{"formula": "reduced-density amorphous InGaZnO4 (ρ = 5.53 g cm⁻³)", "case": "O atom (neighbours Zn at 1.95 Å (which has 4 O), Zn at 1.95 Å (5 O), In at 2.04 Å (5 O); 2.46 Å from the defect) at interstitial H (charge -1; as H on metal; nearest metals In at 1.7 Å, Zn at 2.7 Å, In at 2.7 Å, Zn at 3.9 Å and Ga at 3.9 Å)", "xc": "LAK on r²SCAN geometries", "remark": "such values missed their lab check; a learned potential made the glass; usually not the lowest form at this charge; includes a lasting rearrangement of the glass", "¹⁷O quadrupolar coupling constant C_Q [MHz]": 4.23, "quadrupolar asymmetry parameter η_Q": 0.70}
{"formula": "α-quartz silicon dioxide", "case": "C-on-O substitution (C_O), total magnetization (μB): 0 for q = +2, 1 for q = +1", "xc": "DD-r²SCAN", "remark": "one charge is never the lowest (negative U); such barriers missed their lab check, and real ones can be far lower", "classical thermal barrier for hole capture from the 1D configuration-coordinate model, starting charge state +1 [eV]": 0.71, "Marcus activation energy for hole capture by the defect in charge state +1 [eV]": 0.64}
{"formula": "ruthenium metal", "sg": "No. 194", "case": "(30-34) surface plane, unreconstructed stepped surface, (10-11) terraces with closely spaced top two planes, edge termination second lowest in PBEsol energy, with 7-fold coordinated Ru as its least coordinated atom", "xc": "PBEsol", "remark": "not checked against measurements", "surface energy per unit area [J/m2]": 3.50}
{"formula": "Si2H6 on fluorinated m-HfO2(-111), surface F density 18.3 × 10¹⁴ cm⁻²", "case": "adsorbed as the whole molecule, 0.76 per square nanometre", "xc": "rev-vdW-DF2//r²SCAN+rVV10", "remark": "not checked against measurements; the surface is metastable, as it has a lower form", "adsorption energy (negative if bound) [eV]": -0.33}